Simulation summary

crystal, symmetry, system, method, remark, result, experiment
cubic SnNbTi₂, "Fm3̄m, #225", "(110) slab, slab: large", RPBE, -, adsorption energy of H by RPBE -1.015 eV, -
orthorhombic SnHfO₄, "Cmmm, #65", -, HSE06 hybrid DFT, -, theoretical least direct gap 4.15 eV; density 8.11 g/cm³; energy above competing phases 23 meV/atom, -
hexagonal Ag₂Mg₃La, "P6/mmm, #191", -, r2SCAN meta-GGA, -, formation energy -0.23 eV/atom, -
orthorhombic SnSr₂, "Pnma, #62", (001) slab, the study of adsorption in HSE06+D4 (starting from r2SCAN+rVV10's structures), -, adsorption energy of CO by HSE06+D4 -0.94 eV, -
soluble anhydrite (calcium sulfate), "P6₂22, #180", -, r2SCAN meta-GGA, -, bulk modulus 66 GPa, "CaSO4 (anhydrite, Cmcm): bulk modulus 54.9 GPa (single crystal, 298 K, adiabatic)"
Co2Ir, Cmcm, (021) surface, r2SCAN+rVV10, -, surface energy 2.70 J/m2, -
triclinic MnCo₇Sr₁₆Te₈O₄₈, "P1̄, #2", -, r2SCAN+U, -, formation energy -2.27 eV/atom, -
triclinic Pd₄Ge, "P1̄, #2", (113) slab, RPBE, -, work function 4.70 eV, -
cubic Al₂₀V₂Sc, "Fd3̄m, #227", -, r2SCAN meta-GGA, -, magnetic moment 0.00 μB/atom, -
La4Se2Br3, P-3m1, -, r2SCAN+rVV10, -, density 5.81 g/cm³; energy above competing phases 22 meV/atom; cohesive energy 5.02 eV/atom; states at Fermi level 0.54 per eV per atom, -
monoclinic Si₃₁O₆₄As, "C2, #5", -, HSE06 hybrid DFT, -, theoretical band gap 2.53 eV, -
rhombohedral InAsTe₃, "R3m, #160", (0001) slab, r2SCAN+rVV10, may be polar, surface energy 0.17 J/m2, -
tetragonal Ga₃SbN₂₀O₅₆, "I4̄, #82", (100) slab, r2SCAN+rVV10, -, surface energy 0.20 J/m2, -
orthorhombic Sc₂Ba₂O₅, "Pbam, #55", -, G0W0 with the Bethe-Salpeter equation (from r2SCAN), -, energy of the lowest direct exciton by G0W0 and the Bethe-Salpeter equation 4.04 eV; theoretical binding energy of the exciton that the optical gap counts 0.68 eV, -
monoclinic Ga₅As₃Te₃, "Cm, #8", -, r2SCAN+rVV10, -, density 5.55 g/cm³; energy above competing phases 26 meV/atom; cohesive energy 3.28 eV/atom, -
BaSi4O9, P321, -, r2SCAN meta-GGA, -, magnetic moment 0.00 μB/atom, -
Sr3Pd4P4, Pmmm, -, r2SCAN meta-GGA, -, shear modulus 46 GPa; Young's modulus 119 GPa, -
orthorhombic Ni₃ThSi₂, "Imma, #74", -, r2SCAN meta-GGA, -, shear modulus 76 GPa; Young's modulus 199 GPa, -
MnMgO₃ ilmenite, -, neutral magnesium vacancy defect, r2SCAN+U, -, change of the net moment by a vacancy -2 μB, -
AlB2-type yttrium diboride, "P6/mmm, #191", -, r2SCAN meta-GGA, -, theoretical band gap 0.00 eV, "band gap 0 eV (metallic, no gap)"
K3GaSe3, P21/c, "neutral Ga vacancy, Ga-rich", r2SCAN meta-GGA, -, formation energy 3.82 eV, -
triclinic SnIn₅Sb₃Te, "P1, #1", -, r2SCANh, -, magnetic moment 0.00 μB/atom, -
Mn2FeSi, F-43m, (100) surface, DFT (PBEsol), -, surface energy 3.22 J/m2, -
monoclinic rhodium(III) iodide (RhI₃), "C2/m, #12", (001) slab, r2SCAN+rVV10, -, surface energy 0.13 J/m2, -
ferroelectric lithium niobate, -, -, r2SCAN meta-GGA, -, formation energy -2.81 eV/atom, formation enthalpy -1338 kJ/mol
orthorhombic Ga₃AgMg₂, "Cmcm, #63", (110) slab, r2SCAN meta-GGA, -, work function 3.81 eV, -
cubic TaThN₃, "Pm3̄m, #221", -, r2SCAN meta-GGA, -, magnetic moment 0.00 μB/atom, -
Heusler InMnPd₂, -, (331) slab, r2SCAN meta-GGA, -, surface energy 1.32 J/m2, -
double perovskite TiMnLa₂O₆, -, -, HSE06 hybrid DFT, -, theoretical band gap 3.08 eV, -
orthorhombic VLa₃O₆, "Cmc2₁, #36", (201) slab, r2SCAN+U+rVV10, -, surface energy 1.12 J/m2, -
Dy3CoO6, Cmc21, (110) surface, "band alignment (HSE06, as a correction to r2SCAN)", 4f levels left out, barrier for electrons from InP by HSE06 1.52 eV; barrier for holes from InP by HSE06 0.39 eV; limiting barrier from InP by HSE06 at the most stable face 0.39 eV, -
V3Zn, Pm-3n, -, r2SCAN meta-GGA, -, largest atomic moment 1.17 μB; magnetisation 0.00 T; size of the spin polarisation at Fermi level 0.00 %; lead of parallel spins over the best other order -17 meV per magnetic atom, -